Computed values

Y7O7Te2Cl2F in R3m was studied in HSE, where its computed direct band gap equals 1.52 eV and its computed band gap including spin-orbit coupling equals 1.18 eV.